Calculated properties

InGaZnO₄ (amorphous, low density, 5.53 g/cm³), O atom (bonded to 1 In and 3 Zn; to 2 In and 2 Zn without the defect; 2.86 Å from the defect) at an O vacancy holding one H (charge -1; as H on metal; the missing O was bonded to 3 In and 1 Ga; nearest metals Ga at 2.0 Å, In at 2.2 Å, In at 2.3 Å, In at 2.7 Å and In at 3.0 Å) by HSE06 on r2SCAN geometries (remark: such values missed their lab check; a learned potential made the glass; metals trap two of the electrons, and in HSE06 such forms are almost never as stable as charge +1) → electric quadrupole coupling constant C_Q of the O-17 nucleus 3.54 MHz